Simulation summary

amorphous oxide with a metal composition of In:Ga:Zn = 3:1:2, 24 Zn atoms, quenched structure 6, no defects by r2SCAN with semicore states (remark: such values missed their lab check; a learned potential made the glass) => mean size of the quadrupole coupling C_Q of ⁶⁷Zn (over all) 18.7 MHz, mean size of the quadrupole coupling C_Q of ⁶⁷Zn (over the 15 bonded to 4 O) 21.2 MHz, mean size of the quadrupole coupling C_Q of ⁶⁷Zn (over the 7 bonded to 5 O) 14.4 MHz
amorphous InGaZnO4 quenched at 3 K/ps, in the absence of defects by LAK on r2SCAN geometries (remark: such values missed their lab check; a learned potential made the glass) => mean size of the quadrupole coupling C_Q of ⁶⁷Zn (highest of 7 quenched samples) 24.5 MHz, scatter (1σ) of the mean size of the quadrupole coupling C_Q of ⁶⁷Zn (over 7 quenched samples) 1.2 MHz, mean size of the quadrupole coupling C_Q of ⁷¹Ga (mean over 7 quenched samples) 15.9 MHz, mean size of the quadrupole coupling C_Q of ⁷¹Ga (lowest of 7 quenched samples) 14.6 MHz, mean size of the quadrupole coupling C_Q of ⁷¹Ga (highest of 7 quenched samples) 17.6 MHz, scatter (1σ) of the mean size of the quadrupole coupling C_Q of ⁷¹Ga (over 7 quenched samples) 1.0 MHz
amorphous oxide with a metal composition of In:Ga:Zn = 4:2:3, 24 Zn atoms, quenched structure 6, no defects by LAK on r2SCAN geometries (remark: such values missed their lab check; a learned potential made the glass) => mean size of the quadrupole coupling C_Q of ⁶⁷Zn (over all) 23.2 MHz, mean size of the quadrupole coupling C_Q of ⁶⁷Zn (over the 18 bonded to 4 O) 23.9 MHz, mean size of the quadrupole coupling C_Q of ⁶⁷Zn (over the 6 bonded to 5 O) 21.3 MHz
amorphous oxide with a metal composition of In:Ga:Zn = 10:1:1, 6 Zn atoms, quenched structure 3, no defects by HSE06 on r2SCAN geometries (remark: such values missed their lab check; a learned potential made the glass) => mean size of the quadrupole coupling C_Q of ⁶⁷Zn (over all) 16.3 MHz, mean size of the quadrupole coupling C_Q of ⁶⁷Zn (over the 3 bonded to 4 O) 19.5 MHz, mean size of the quadrupole coupling C_Q of ⁶⁷Zn (over the 3 bonded to 5 O) 13.2 MHz
amorphous In-Ga-Zn oxide (In:Ga:Zn = 1:3:6), 42 Zn atoms, defect-free, quenched sample 2 by HSE06 on r2SCAN geometries (remark: such values missed their lab check; a learned potential made the glass) => mean size of the quadrupole coupling C_Q of ⁶⁷Zn (over all) 22.2 MHz, mean size of the quadrupole coupling C_Q of ⁶⁷Zn (over the 28 bonded to 4 O) 22.8 MHz, mean size of the quadrupole coupling C_Q of ⁶⁷Zn (over the 12 bonded to 5 O) 15.8 MHz
amorphous oxide with a metal composition of In:Ga:Zn = 2:1:1, 18 Zn atoms, quenched structure 3, no defects by LAK on r2SCAN geometries (remark: such values missed their lab check; a learned potential made the glass) => mean size of the quadrupole coupling C_Q of ⁶⁷Zn (over all) 23.1 MHz, mean size of the quadrupole coupling C_Q of ⁶⁷Zn (over the 15 bonded to 4 O) 21.1 MHz
amorphous oxide with a metal composition of In:Ga:Zn = 5:1:6, 36 Zn atoms, quenched structure 4, no defects by r²SCAN (remark: such values missed their lab check; a learned potential made the glass) => mean size of the quadrupole coupling C_Q of ⁶⁷Zn (over all) 20.1 MHz, mean size of the quadrupole coupling C_Q of ⁶⁷Zn (over the 28 bonded to 4 O) 20.5 MHz, mean size of the quadrupole coupling C_Q of ⁶⁷Zn (over the 8 bonded to 5 O) 18.6 MHz
amorphous In-Ga-Zn oxide (In:Ga:Zn = 5:1:3), 24 Zn atoms, defect-free, quenched sample 3 by r²SCAN (remark: such values missed their lab check; a learned potential made the glass) => mean size of the quadrupole coupling C_Q of ⁶⁷Zn (over all) 19.5 MHz, mean size of the quadrupole coupling C_Q of ⁶⁷Zn (over the 20 bonded to 4 O) 20.4 MHz, mean size of the quadrupole coupling C_Q of ⁶⁷Zn (over the 4 bonded to 5 O) 15.2 MHz
amorphous In-Ga-Zn oxide (In:Ga:Zn = 3:1:1), 14 Zn atoms, defect-free, quenched sample 3 by r2SCAN with semicore states (remark: such values missed their lab check; a learned potential made the glass) => mean size of the quadrupole coupling C_Q of ⁶⁷Zn (over all) 26.1 MHz, mean size of the quadrupole coupling C_Q of ⁶⁷Zn (over the 12 bonded to 4 O) 25.8 MHz